{"formula": "CoNiCu₂", "sg": "P-6m2", "xc": "SOGGA", "V/N [Å3/atom]": 10.8}
{"formula": "PuO₂", "sg": "I4₁/amd", "xc": "PBEsol+U", "magnetic moment per atom [μ_B/atom]": 1.33}
{"formula": "VIrRhCo", "sg": "Pmmm", "xc": "DFT (LDA)", "enthalpy of formation [eV per atom]": -0.39}
{"formula": "Mg₃Al", "sg": "I4/mmm", "xc": "DFT (PBEsol)", "electronic density of states near the Fermi level (within about 0.2 eV) [states/eV per atom]": 0.414, "average Fermi velocity [10⁵ m/s]": 10.22}
{"formula": "Ti₃Au₂In", "sg": "P4/mmm", "xc": "PET-OMat-S (machine-learned potential)", "enthalpy of formation [eV per atom]": -0.31}
{"formula": "Ba₃Cd₂P₄", "sg": "C2/m", "xc": "DFT (r2SCAN)", "electronic density of states near the Fermi level (within about 0.2 eV) [states/eV per atom]": 0.293}
{"formula": "ZnCdHg₃S₂Te₃", "sg": "Pm", "case": "-0.5% (001) biaxial strain", "xc": "Stillinger-Weber (force field)", "E_strain [meV atom⁻¹]": 0.344, "half-trace of the in-plane stress tensor (compression negative) [GPa]": -0.392}
{"formula": "Co₄Cu₃Ni", "sg": "Immm", "xc": "EAM (force field)", "K0 [GPa]": 157}
{"formula": "CeAu₂Sn₂", "sg": "I4/mmm", "xc": "hybrid DFT (HSE06)", "remark": "doubtful", "magnetic moment per atom [μ_B/atom]": 0.21}
{"formula": "NbIr2Co", "sg": "Cmcm", "xc": "DFT (PBEsol)", "enthalpy of formation [eV per atom]": -0.50}
{"formula": "ordered Ni₃Si₀.₅Ge₀.₅", "sg": "P4/mmm", "case": "uniaxially strained by -1% along [100]", "xc": "OFR2", "calculated electronic band gap [eV]": 0.00}
{"formula": "TaNb₂Co₈Al", "sg": "R3m", "case": "AFM stacking of FM (11-20) layers", "xc": "DFT (PBEsol)", "remark": "doubtful", "maximum atom-resolved spin moment [Bohr magnetons]": 0.021}
{"formula": "MgZr₆Al", "sg": "Cmmm", "case": "Cmmm configuration", "xc": "PET-OMAD-S (machine-learned potential)", "G_Hill [GPa]": 37.16, "Young's modulus E in the Hill approximation [GPa]": 97.06, "ω_max(Γ) of the simulation cell [1/cm]": 285.8, "energy relative to the ordered P4/mmm structure [meV atom⁻¹]": -0.964, "ν (Hill average)": 0.306, "speed of sound (longitudinal, polycrystalline) [km s⁻¹]": 4.729}
{"formula": "Au₄Ag₄Si", "sg": "I4/mmm", "xc": "DFT (r2SCAN)", "V/N [Å3/atom]": 17.1}
{"formula": "Pd₂CuGe", "sg": "Fm-3m", "case": "lattice fixed to that of Pd₂CuSn", "xc": "DFT (PBEsol)", "calculated electronic band gap [eV]": 0.00}
{"formula": "ScTaO4", "sg": "Cmmm", "xc": "DFT (PBEsol)", "K0 [GPa]": 203}